Computed values

HSE06 gives Si on La's site next to a vacancy of O in hexagonal La2O3 [P-3m1] (charge +2, spin 1/2, on the O site with 6 La at a mean 2.73 Å, about Cs symmetry, nucleus: La with 6 O at 2.35 to 2.71 Å, with the most spin) (remark: the isotropic part lacks core polarization) a smallest-magnitude principal value of the HFC tensor A(¹³⁹La) of 225 MHz, a principal ¹³⁹La hyperfine coupling of second-largest magnitude of 225 MHz and a ¹³⁹La A-tensor principal component (largest in magnitude) of 323 MHz.
r2SCAN ΔSCF on r2SCAN+rVV10 geometries predicts that a C atom (in C4H15HfN2O3Si; bonded to 3 H and N; C-N 1.45 Å) of the adsorbed product of the step Hf-O-H* + SiH(NMe2)3 → Hf-O-SiH(NMe2)2* + HNMe2 (earlier: HfCl4 binds at O-H and loses Cl as HCl, then H2O replaces the grafted group's Cl with OH, releasing HCl (three times)) on silanol-terminated SiO₂ (α-cristobalite, (101) face) with 4.9 single ≡Si–OH sites per nm² (coverage 0.61 per nm²) (remark: not checked against measurements; the product may have lower forms) has a C 1s binding energy shift with respect to C bound to 3 H and one N in gaseous tris(dimethylamino)silane of -0.12 eV.